{"compound": "gaseous HfMe⁻", "system": "triplet, anion of: methylhafnium", "method": "ωB97X-D3(BJ)", "remark": "more diffuse functions might bind the anion more; the ion is at best metastable", "Hf Hirshfeld charge [e]": -0.58, "Hirshfeld charge on the CH₃ ligand [e]": -0.42, "unpaired spin population on hafnium from Hirshfeld analysis": 1.95, "Hirshfeld spin population on the methyl ligand": 0.05}
{"compound": "gaseous Hf(CH2SiMe3)Cl3⁻", "system": "doublet, anion of: trichloro(trimethylsilylmethyl)hafnium", "method": "ωB97X-D3(BJ)", "Hf Hirshfeld charge [e]": 0.40, "Hirshfeld charge on the trimethylsilylmethyl ligand [e]": -0.41, "Hirshfeld charge on each Cl atom [e]": -0.33, "unpaired spin population on hafnium from Hirshfeld analysis": 0.81, "Hirshfeld spin population on the trimethylsilylmethyl ligand": 0.08, "Hirshfeld atomic spin population of each Cl": 0.04}
{"compound": "gaseous HfCl2(NH2)⁺", "system": "singlet, cation of: amidodichlorohafnium", "method": "ωB97X-D3(BJ)", "Hf Hirshfeld charge [e]": 1.11, "Hirshfeld charge on each Cl atom [e]": -0.06, "net Hirshfeld charge on the amido (NH2) group [e]": 0.02}
{"compound": "gaseous HfMeF3⁺", "system": "doublet, cation of: trifluoro(methyl)hafnium", "method": "ωB97X-D3(BJ)", "Hf Hirshfeld charge [e]": 1.22, "Hirshfeld charge on the CH₃ ligand [e]": 0.40, "Hirshfeld charge on each F atom [e]": -0.20, "unpaired spin population on hafnium from Hirshfeld analysis": 0.21, "Hirshfeld spin population on the methyl ligand": 0.78, "Hirshfeld atomic spin population of each F": 0.00}
{"compound": "gaseous Hf(vinyl)4", "system": "name: tetravinylhafnium", "method": "ωB97X-D3(BJ)", "Hf Hirshfeld charge [e]": 0.62, "Hirshfeld charge on each vinyl ligand [e]": -0.16}
{"compound": "gaseous HfCpF⁻", "system": "doublet, anion of: (cyclopentadienyl)fluorohafnium", "method": "ωB97X-D3(BJ)", "Hf Hirshfeld charge [e]": -0.09, "Hirshfeld charge of the cyclopentadienyl ligand [e]": -0.55, "F Hirshfeld charge [e]": -0.36, "unpaired spin population on hafnium from Hirshfeld analysis": 0.81, "Hirshfeld spin population on the Cp ligand": 0.19, "unpaired spin population on fluorine from Hirshfeld analysis": 0.00}
{"compound": "gaseous Hf(OiPr)⁺", "system": "singlet, cation of: isopropoxohafnium", "method": "ωB97X-D3(BJ)", "Hf Hirshfeld charge [e]": 0.93, "Hirshfeld charge q(OiPr) [e]": 0.07}
{"compound": "gaseous Hf(NEt2)4⁺", "system": "doublet, cation of: tetrakis(diethylamido)hafnium", "method": "ωB97X-D3(BJ)", "Hf Hirshfeld charge [e]": 0.68, "least positive Hirshfeld charge on one diethylamido ligand [e]": -0.04, "most positive Hirshfeld charge on one diethylamido ligand [e]": 0.40, "unpaired spin population on hafnium from Hirshfeld analysis": 0.01, "lowest Hirshfeld spin population on one diethylamido ligand": 0.00, "highest Hirshfeld spin population on one diethylamido ligand": 0.93}
{"compound": "gaseous HfF4(PMe3)⁺", "system": "doublet, cation of: tetrafluoro(trimethylphosphine)hafnium", "method": "ωB97X-D3(BJ)", "Hf Hirshfeld charge [e]": 1.03, "Hirshfeld q_min(F) [e]": -0.25, "most positive stockholder (Hirshfeld) charge of any F atom [e]": -0.24, "Hirshfeld charge on the trimethylphosphine ligand [e]": 0.96, "unpaired spin population on hafnium from Hirshfeld analysis": 0.05, "lowest spin population on an individual fluorine atom from Hirshfeld analysis": 0.00}
{"compound": "gaseous Hf(NH2)2(NMe2)2", "system": "name: diamidobis(dimethylamido)hafnium", "method": "ωB97X-D3(BJ)", "Hf Hirshfeld charge [e]": 0.73, "Hirshfeld q(NH2) per ligand [e]": -0.20, "least positive Hirshfeld partial charge on a dimethylamido (NMe2) ligand [e]": -0.16, "most positive Hirshfeld fragment charge of a dimethylamido (NMe2) ligand [e]": -0.15}
{"compound": "gaseous Hf(OtBu)4⁺", "system": "doublet, cation of: tetrakis(tert-butoxo)hafnium", "method": "ωB97X-D3(BJ)", "Hf Hirshfeld charge [e]": 0.86, "least positive Hirshfeld charge on one tert-butoxo ligand [e]": -0.10, "most positive Hirshfeld charge on one tert-butoxo ligand [e]": 0.43, "unpaired spin population on hafnium from Hirshfeld analysis": 0.01, "lowest Hirshfeld spin population on one tert-butoxo ligand": 0.00, "highest Hirshfeld spin population on one tert-butoxo ligand": 0.96}
{"compound": "gaseous Hf(O)H2", "system": "name: dihydridooxohafnium", "method": "ωB97X-D3(BJ)", "Hf Hirshfeld charge [e]": 0.86, "O Hirshfeld charge [e]": -0.48, "Hirshfeld charge on each H atom [e]": -0.19}
{"compound": "gaseous Hf(OMe)3⁻", "system": "singlet, anion of: trimethoxohafnium", "method": "ωB97X-D3(BJ)", "Hf Hirshfeld charge [e]": 0.11, "Hirshfeld fragment charge of each methoxido ligand [e]": -0.37}
{"compound": "gaseous HfCl3(OtBu)", "system": "name: (tert-butoxo)trichlorohafnium", "method": "ωB97X-D3(BJ)", "Hf Hirshfeld charge [e]": 0.69, "Hirshfeld charge on each Cl atom [e]": -0.20, "Hirshfeld charge of the tert-butoxy group [e]": -0.09}
{"compound": "gaseous HfCl4(py)⁻", "system": "doublet, anion of: tetrachloro(pyridine)hafnium", "method": "ωB97X-D3(BJ)", "Hf Hirshfeld charge [e]": 0.58, "Hirshfeld q_min(Cl) [e]": -0.31, "most positive stockholder (Hirshfeld) charge of any Cl atom [e]": -0.29, "Hirshfeld charge on the pyridine ligand [e]": -0.37, "unpaired spin population on hafnium from Hirshfeld analysis": 0.09, "lowest spin population on an individual chlorine atom from Hirshfeld analysis": 0.00}
{"compound": "gaseous Hf(MeCp)(NMe2)2", "system": "name: bis(dimethylamido)(methylcyclopentadienyl)hafnium", "method": "ωB97X-D3(BJ)", "Hf Hirshfeld charge [e]": 0.47, "net Hirshfeld charge on the C₅H₄Me ligand [e]": -0.09, "least positive Hirshfeld partial charge on a dimethylamido (NMe2) ligand [e]": -0.20, "most positive Hirshfeld fragment charge of a dimethylamido (NMe2) ligand [e]": -0.18, "unpaired spin population on hafnium from Hirshfeld analysis": 0.81, "Hirshfeld spin on the C₅H₄Me ligand": 0.14}
{"compound": "gaseous HfOCl2⁻", "system": "doublet, anion of: dichlorooxohafnium", "method": "ωB97X-D3(BJ)", "Hf Hirshfeld charge [e]": 0.29, "O Hirshfeld charge [e]": -0.58, "Hirshfeld charge on each Cl atom [e]": -0.35, "unpaired spin population on hafnium from Hirshfeld analysis": 0.94, "unpaired spin population on oxygen from Hirshfeld analysis": 0.00, "Hirshfeld atomic spin population of each Cl": 0.03}
{"compound": "gaseous HfI(NMe2)3", "system": "name: tris(dimethylamido)iodohafnium", "method": "ωB97X-D3(BJ)", "Hf Hirshfeld charge [e]": 0.60, "I Hirshfeld charge [e]": -0.25, "Hirshfeld charge on each NMe2 ligand [e]": -0.12}
{"compound": "gaseous HfOF⁺", "system": "singlet, cation of: fluorooxohafnium", "method": "ωB97X-D3(BJ)", "Hf Hirshfeld charge [e]": 1.57, "O Hirshfeld charge [e]": -0.37, "F Hirshfeld charge [e]": -0.20}
{"compound": "gaseous HfEtCl2", "system": "name: dichloro(ethyl)hafnium", "method": "ωB97X-D3(BJ)", "Hf Hirshfeld charge [e]": 0.61, "total Hirshfeld charge of the C₂H₅ ligand [e]": -0.17, "Hirshfeld charge on each Cl atom [e]": -0.22, "unpaired spin population on hafnium from Hirshfeld analysis": 0.93, "ethyl group Hirshfeld spin population": 0.04, "Hirshfeld atomic spin population of each Cl": 0.02}
{"compound": "gaseous HfH2Cl2⁺", "system": "doublet, rearranged, cation of: dichlorodihydridohafnium", "method": "ωB97X-D3(BJ)", "Hf Hirshfeld charge [e]": 0.90, "Hirshfeld charge on each H atom [e]": 0.10, "Hirshfeld charge on each Cl atom [e]": -0.05, "unpaired spin population on hafnium from Hirshfeld analysis": 0.94, "Hirshfeld atomic spin population of each H": 0.02, "Hirshfeld atomic spin population of each Cl": 0.01}
{"compound": "gaseous HfHF3⁻", "system": "doublet, anion of: trifluorohydridohafnium", "method": "ωB97X-D3(BJ)", "Hf Hirshfeld charge [e]": 0.33, "H Hirshfeld charge [e]": -0.25, "Hirshfeld q_min(F) [e]": -0.36, "most positive stockholder (Hirshfeld) charge of any F atom [e]": -0.35, "unpaired spin population on hafnium from Hirshfeld analysis": 0.91, "unpaired spin population on hydrogen from Hirshfeld analysis": 0.03}
{"compound": "gaseous HfF4(py)⁻", "system": "doublet, anion of: tetrafluoro(pyridine)hafnium", "method": "ωB97X-D3(BJ)", "Hf Hirshfeld charge [e]": 0.79, "Hirshfeld charge on each F atom [e]": -0.33, "Hirshfeld charge on the pyridine ligand [e]": -0.48, "unpaired spin population on hafnium from Hirshfeld analysis": 0.05, "Hirshfeld atomic spin population of each F": 0.00, "Hirshfeld spin population on the pyridine ligand": 0.95}
{"compound": "gaseous HfH(iPr)3⁺", "system": "doublet, rearranged, cation of: hydridotriisopropylhafnium", "method": "ωB97X-D3(BJ)", "Hf Hirshfeld charge [e]": 0.56, "unpaired spin population on hafnium from Hirshfeld analysis": 0.16}
{"compound": "gaseous HfMeCl", "system": "name: chloro(methyl)hafnium", "method": "ωB97X-D3(BJ)", "Hf Hirshfeld charge [e]": 0.43, "Hirshfeld charge on the CH₃ ligand [e]": -0.20, "Cl Hirshfeld charge [e]": -0.23}
{"compound": "gaseous HfCp2F⁺", "system": "singlet, cation of: bis(cyclopentadienyl)fluorohafnium", "method": "ωB97X-D3(BJ)", "Hf Hirshfeld charge [e]": 0.80, "net charge on each Cp ligand from Hirshfeld population analysis [e]": 0.23, "F Hirshfeld charge [e]": -0.26}
{"compound": "gaseous HfCp(NH2)3⁻", "system": "doublet, anion of: triamido(cyclopentadienyl)hafnium", "method": "ωB97X-D3(BJ)", "remark": "the ion is at best metastable", "Hf Hirshfeld charge [e]": 0.38, "Hirshfeld charge of the cyclopentadienyl ligand [e]": -0.42, "minimum Hirshfeld fragment charge q(NH₂) of one amido ligand [e]": -0.34, "highest sum of Hirshfeld atomic charges within one amido ligand [e]": -0.31, "unpaired spin population on hafnium from Hirshfeld analysis": 0.70, "Hirshfeld spin population on the Cp ligand": 0.18}
{"compound": "gaseous HfCl2(OtBu)⁺", "system": "singlet, cation of: (tert-butoxo)dichlorohafnium", "method": "ωB97X-D3(BJ)", "Hf Hirshfeld charge [e]": 1.10, "Hirshfeld charge on each Cl atom [e]": -0.09, "Hirshfeld charge of the tert-butoxy group [e]": 0.07}
{"compound": "gaseous HfCp(NMe2)⁺", "system": "doublet, rearranged, cation of: (cyclopentadienyl)(dimethylamido)hafnium", "method": "ωB97X-D3(BJ)", "Hf Hirshfeld charge [e]": 0.71, "unpaired spin population on hafnium from Hirshfeld analysis": 0.87}
{"compound": "gaseous Hf(SiMe3)Cl3⁺", "system": "doublet, cation of: trichloro(trimethylsilyl)hafnium", "method": "ωB97X-D3(BJ)", "Hf Hirshfeld charge [e]": 0.72, "Hirshfeld charge on the trimethylsilyl ligand [e]": 0.56, "Hirshfeld charge on each Cl atom [e]": -0.10, "unpaired spin population on hafnium from Hirshfeld analysis": 0.44, "Hirshfeld spin population on the trimethylsilyl ligand": 0.55, "Hirshfeld atomic spin population of each Cl": 0.00}
{"compound": "gaseous HfCl3(NiPr2)⁻", "system": "doublet, anion of: trichloro(diisopropylamido)hafnium", "method": "ωB97X-D3(BJ)", "Hf Hirshfeld charge [e]": 0.38, "Hirshfeld q_min(Cl) [e]": -0.36, "most positive stockholder (Hirshfeld) charge of any Cl atom [e]": -0.34, "Hirshfeld charge on the diisopropylamido ligand [e]": -0.33, "unpaired spin population on hafnium from Hirshfeld analysis": 0.78, "Hirshfeld atomic spin population of each Cl": 0.04}
{"compound": "gaseous HfI3⁺", "system": "singlet, cation of: hafnium triiodide", "method": "ωB97X-D3(BJ)", "Hf Hirshfeld charge [e]": 0.75, "Hirshfeld charge on each I atom [e]": 0.08}